DFT results

formula & system & theory & remark & electric quadrupole coupling constant C_Q of the O-17 nucleus [MHz] \\
\hline
amorphous Ga-Zn oxide (Ga:Zn = 1:5) & O atom (bonded to 3 Zn; to 4 Zn without the defect; 2.69 Å from the defect) at an O vacancy (charge +2; the missing O was bonded to 4 Zn; nearest metals Zn at 1.9 Å, Zn at 2.0 Å, Zn at 2.3 Å, Zn at 2.4 Å and Ga at 2.9 Å) & LAK on r2SCAN geometries & such values missed their lab check; a learned potential made the glass & 2.79 \\